The (100) surface plane of LaPtGa₂Al (space group Imm2) (thickness t = 8.5 Å) was studied in r2SCAN meta-GGA (remark: doubtful), where its average DOS within approximately ±0.2 eV of the Fermi level equals 0.577 states/eV per atom.
The (101) surface plane of Hf₂Sn (space group I4/mcm) (thickness t = 12.9 Å) was studied in HLE17, where its work function Φ equals 4.13 eV.
Within r2SCAN+D3(BJ)-ATM, the P(S) defect in Mg₃S₂Se (space group Immm) (site fraction 1/18) is found to have a total magnetization of the cell of 1 Bohr magnetons and a highest spin magnetic moment among all atomic sites of 0.410 Bohr magnetons.
Within vdW-DF3-opt2, the (110) surface plane of Ti₄TaRu₅ (space group P4/mmm) (thickness t = 8.7 Å) is found to have a work function Φ of 4.78 eV.
The (112̄0) surface plane of HgZnSeTe (space group P3m1) (thickness t = 10.7 Å) was studied in DFT (PBEsol), where its calculated minimum direct energy gap equals 0.789 eV.
The neutral V(N) defect (next to 2 Cr, 1 Hf and 3 Zr) in HfZr₂Cr₂N₅ (space group C2/m) (30-atom supercell) was studied in r2SCAN meta-GGA, where its average DOS within approximately ±0.4 eV of the Fermi level equals 0.314 states/eV per atom, its spin polarisation near the Fermi level equals 17.69 %, its total magnetization of the cell equals 17.25 Bohr magnetons and its highest spin magnetic moment among all atomic sites equals 2.880 Bohr magnetons.
Within SOGGA, the (101) surface plane of TiAu₂ (space group I4/mmm) (thickness t = 15.8 Å) is found to have a work function Φ of 4.94 eV.
Within r2SCAN meta-GGA, a neutral Ce-on-Al antisite in CeIrAlH2 (space group P63/mmc) (30-atom cell) (remark: doubtful) is found to have a total magnetization of the cell of 8.024 Bohr magnetons.
LaFeSi₂ (space group Cmcm) was studied in optB88-vdW (remark: doubtful: it includes the strain energy of another functional's geometry), where its enthalpy of formation equals -0.59 eV atom⁻¹.
Pt3SeS5 (space group Cm) was studied in mTASK (remark: doubtful), where its reciprocal of the direction-averaged inverse hole effective mass equals 1.292 m_0.
Within DFT (PBEsol), ZrSi2 (space group P21/m) is found to have an elastic Debye temperature θD of 586.6 K. In experiments on ZrSi2 (Cmcm), the Debye temperature is 678 K.
Within DFT-LDA, Na substituting for Pd in PdAl (space group P213) (1 in 16) (remark: doubtful: it includes the strain energy of another functional's geometry) is found to have a substitution energy of 2.88 eV.
Within r2SCAN meta-GGA, Co substituting for As in Cu3AsS4 (space group Pmn21) (1 in 4) is found to have a substitution energy of -0.28 eV.
The Sc(Ti) defect (6-fold site) in Ti₂Ni (space group Fd3̄m) (site fraction 1/16) was studied in HISS, where its average DOS within approximately ±0.4 eV of the Fermi level equals 0.485 states/eV per atom.
Within HSE06 hybrid DFT, the Au(Cd) defect in LiCd₂GaS₄ (space group I4̄2m) (site fraction 1/8) is found to have a calculated widest gap in the density of states around EF of 2.042 eV, a calculated electronic gap between occupied and empty levels of 0.000 eV, a total magnetization of the cell of 1 Bohr magnetons and a highest spin magnetic moment among all atomic sites of 0.258 Bohr magnetons.
orthorhombic germanium selenide was studied in HSE06 hybrid DFT, where its calculated widest gap in the density of states around EF equals 1.371 eV and its calculated electronic gap between occupied and empty levels equals 1.371 eV. As measured, it has a band gap of 1.1 eV (orthorhombic distorted rocksalt).
The (001) surface of Fe4Co (space group Fmmm) (9.9 Å film) was studied in r2SCAN meta-GGA, where its net spin moment equals 2.59 μ_B/atom.
The B(Si) defect (site 4 of 6) in Si₆Ge₅Sn (space group Pm) (site fraction 1/24) was studied in DFT (PBEsol), where its substitution energy equals 0.69 eV.
InAl₄As₃Sb₂ (space group Cm) was studied in PET-OMat-S+D3(BJ) (machine-learned potential), where its bulk modulus B equals 61 GPa.
BaRh2Si2 (space group P21/c) was studied in HSE06 hybrid DFT, where its average DOS within approximately ±0.4 eV of the Fermi level equals 0.239 states/eV per atom.
Within DFT (PBEsol), the (110) surface of NaLiZnSe2 (space group C2/m) (15.2 Å film) is found to have a surface formation energy of 0.49 J/m2.
The Se(S) defect (site 6 of 8) in Ta₂WMoS₈ (space group P3m1) (site fraction 1/32) was studied in optB86b-vdW, where its average DOS within approximately ±0.4 eV of the Fermi level equals 0.331 states/eV per atom.
Within HSE06 hybrid DFT, the P(S) defect (site 5 of 8) in ordered Mg₀.₃₇₅Zn₀.₆₂₅S (space group P3m1) (site fraction 1/24) (remark: doubtful: it includes the strain energy of another functional's geometry) is found to have a substitution energy of 3.84 eV.
Within r2SCAN+rVV10, the neutral Ta(Cr) defect in Ta₃Cr (space group P4/mmm) (Cr-rich limit, 32-atom supercell) is found to have a formation energy of 0.12 eV.
Within HSE06 hybrid DFT, the (101) surface plane of vanadium dioxide (space group I4/m) (thickness t = 8.1 Å) (remark: doubtful) is found to have an electron affinity χ of 5.06 eV.
Within TM, the neutral V(Te) defect (next to 6 In) in In₂Ga₂STe₃ (space group R3m) (32-atom supercell) is found to have an average DOS within approximately ±0.4 eV of the Fermi level of 0.362 states/eV per atom.
A vanadium substitutional on W in SrWGaO₅ (space group C2/c) (site fraction 1/4) was studied in v2-sregTM, where its average DOS within approximately ±0.4 eV of the Fermi level equals 0.264 states/eV per atom, its spin polarisation near the Fermi level equals 12.54 %, its total magnetization of the cell equals 2.059 Bohr magnetons and its highest spin magnetic moment among all atomic sites equals 1.572 Bohr magnetons.
Within r2SCAN+D3(BJ), a sheet of InSiS₃ (space group C2/m) (1 layer thick) is found to have a reciprocal of the direction-averaged inverse hole effective mass of 0.845 m_0.
The neutral V(N) defect (site 4 of 4) in Al₂B₅N₇ (space group Cm) (42-site supercell, all Δμ = 0 relative to the elemental phases) was studied in rVV10, where its formation energy equals 7.12 eV.
Within optB86b-vdW, a neutral Co interstitial in CoAl5 (space group I4/mcm) (24-atom cell, Al-rich) (remark: doubtful: it includes the strain energy of another functional's geometry) is found to have a formation energy of 1.00 eV.
Within DD-r2SCANH, a neutral In vacancy (site 3 of 3) in In3Al4P6As (space group Cm) (42-atom cell) (remark: doubtful) is found to have a total magnetization of the cell of 3 Bohr magnetons.
Ti₂CN (space group P1̄) was studied in DFT-LDA, where its average DOS within approximately ±0.4 eV of the Fermi level equals 0.320 states/eV per atom.